Simulation summary

Y2MgGa2 (P4/mbm, #127) | r2SCAN | shear modulus of elasticity 45.4 GPa | Young's modulus E 111 GPa | Poisson's coefficient ν 0.22 | ρ 4.86 g/cc | modulus of hydrostatic compression 66.8 GPa | A^U 1.1
Mg2RuGa3 (R-3m, #166) | r2SCAN | shear modulus of elasticity 62.7 GPa | Young's modulus E 157 GPa | Poisson's coefficient ν 0.25 | ρ 6.06 g/cc | modulus of hydrostatic compression 103 GPa | A^U 0.61
Ca3Sn (P6_3/mmc, #194) | r2SCAN | shear modulus of elasticity 22.8 GPa | Young's modulus E 55.4 GPa | Poisson's coefficient ν 0.21 | ρ 3.18 g/cc | modulus of hydrostatic compression 32.2 GPa | A^U 0.08
Ca3Ta2O8 (C2/c) | r2SCAN | shear modulus of elasticity 39.5 GPa | Young's modulus E 106 GPa | Poisson's coefficient ν 0.34 | ρ 5.55 g/cc | modulus of hydrostatic compression 109 GPa | A^U 1.7
Sc2FeGe2 (Pbam, #55) | r2SCAN | shear modulus of elasticity 68.6 GPa | Young's modulus E 168 GPa | Poisson's coefficient ν 0.22 | ρ 5.55 g/cc | modulus of hydrostatic compression 99.0 GPa | A^U 0.40
RhPt5Zn4 (P4/mmm, #123) | r2SCAN | shear modulus of elasticity 77.8 GPa | Young's modulus E 208 GPa | Poisson's coefficient ν 0.33 | ρ 15.6 g/cc | modulus of hydrostatic compression 208 GPa | A^U 0.56
CHKN2 (P2_12_12_1, #19) | r²SCAN+rVV10 | shear modulus of elasticity 5.8 GPa | Young's modulus E 16.2 GPa | Poisson's coefficient ν 0.40 | ρ 1.91 g/cc | modulus of hydrostatic compression 28.1 GPa | A^U 4.5
NiB4 (R-3m, #166) | r2SCAN | shear modulus of elasticity 172 GPa | Young's modulus E 422 GPa | Poisson's coefficient ν 0.23 | ρ 4.65 g/cc | modulus of hydrostatic compression 252 GPa | A^U 0.30
MgAs2 (P2_1/c, #14) | r²SCAN+rVV10 | shear modulus of elasticity 18.0 GPa | Young's modulus E 47.5 GPa | Poisson's coefficient ν 0.32 | ρ 3.64 g/cc | modulus of hydrostatic compression 42.7 GPa | A^U 0.77
BaNi2(PO4)2 (R-3, #148) | r²SCAN+U | shear modulus of elasticity 53.5 GPa | Young's modulus E 132 GPa | Poisson's coefficient ν 0.23 | ρ 4.73 g/cc | modulus of hydrostatic compression 70.7 GPa | A^U 1.0
G-phase Zr6Ni16Si7 | r2SCAN | shear modulus of elasticity 109 GPa | Young's modulus E 278 GPa | Poisson's coefficient ν 0.27 | ρ 7.57 g/cc | modulus of hydrostatic compression 205 GPa | A^U 0.02
Ba8Bi4O17 (P1) | r2SCAN | shear modulus of elasticity 32.5 GPa | Young's modulus E 85.7 GPa | Poisson's coefficient ν 0.32 | ρ 6.91 g/cc | modulus of hydrostatic compression 76.4 GPa | A^U 0.30
Pd5ZnIn4 (P4/mmm, #123) | r2SCAN | shear modulus of elasticity 36.2 GPa | Young's modulus E 100 GPa | Poisson's coefficient ν 0.38 | ρ 10.5 g/cc | modulus of hydrostatic compression 139 GPa | A^U 2.3
YZrSe3 (C2, #5) | r²SCAN+rVV10 | shear modulus of elasticity 35.6 GPa | Young's modulus E 88.0 GPa | Poisson's coefficient ν 0.24 | ρ 5.42 g/cc | modulus of hydrostatic compression 55.2 GPa | A^U 0.65
CsFe3(SeO3)2F6 (P-3m1) | r²SCAN+U | shear modulus of elasticity 27.7 GPa | Young's modulus E 69.8 GPa | Poisson's coefficient ν 0.26 | ρ 4.03 g/cc | modulus of hydrostatic compression 34.9 GPa | A^U 2.8
Sr2Au4GaAl3 (P-4m2) | r2SCAN | shear modulus of elasticity 27.9 GPa | Young's modulus E 75.0 GPa | Poisson's coefficient ν 0.35 | ρ 8.70 g/cc | modulus of hydrostatic compression 80.8 GPa | A^U 0.59
Cs2KI3 (P-3m1) | r²SCAN+rVV10 | shear modulus of elasticity 5.3 GPa | Young's modulus E 13.8 GPa | Poisson's coefficient ν 0.31 | ρ 3.67 g/cc | modulus of hydrostatic compression 11.9 GPa | A^U 5.4
IrSbS (P21/c) | r2SCAN | shear modulus of elasticity 88.1 GPa | Young's modulus E 220 GPa | Poisson's coefficient ν 0.25 | ρ 9.93 g/cc | modulus of hydrostatic compression 147 GPa | A^U 0.40; vs lab value: IrSbS (pyrite type, P213): density = 10.45 g/cm³ (298 K, ordered, X-ray density)
Cu4Zn5Ga (C2/m, #12) | r2SCAN | shear modulus of elasticity 37.6 GPa | Young's modulus E 101 GPa | Poisson's coefficient ν 0.35 | ρ 7.88 g/cc | modulus of hydrostatic compression 111 GPa | A^U 1.4
Ba2BiInS5 (Cmc21) | r²SCAN+rVV10 | shear modulus of elasticity 23.4 GPa | Young's modulus E 60.0 GPa | Poisson's coefficient ν 0.28 | ρ 5.15 g/cc | modulus of hydrostatic compression 45.3 GPa | A^U 0.64; vs lab value: density = 5.118 g/cm³ (single crystal, 293 K, X-ray density, single-crystal X-ray diffraction)
La2AuAl (P4/mmm, #123) | r2SCAN | shear modulus of elasticity 24.3 GPa | Young's modulus E 64.1 GPa | Poisson's coefficient ν 0.32 | ρ 7.62 g/cc | modulus of hydrostatic compression 58.9 GPa | A^U 0.48
LaAgSi (P6_3mc, #186) | r2SCAN | shear modulus of elasticity 45.1 GPa | Young's modulus E 114 GPa | Poisson's coefficient ν 0.26 | ρ 6.43 g/cc | modulus of hydrostatic compression 77.1 GPa | A^U 0.26
C7H11MnN5O7 (P-1, #2) | r²SCAN+rVV10 | shear modulus of elasticity 7.9 GPa | Young's modulus E 21.1 GPa | Poisson's coefficient ν 0.34 | ρ 1.90 g/cc | modulus of hydrostatic compression 17.3 GPa | A^U 3.3
SrAg2O3 (Pmmn, #59) | r2SCAN | shear modulus of elasticity 23.6 GPa | Young's modulus E 62.2 GPa | Poisson's coefficient ν 0.32 | ρ 6.33 g/cc | modulus of hydrostatic compression 50.6 GPa | A^U 2.2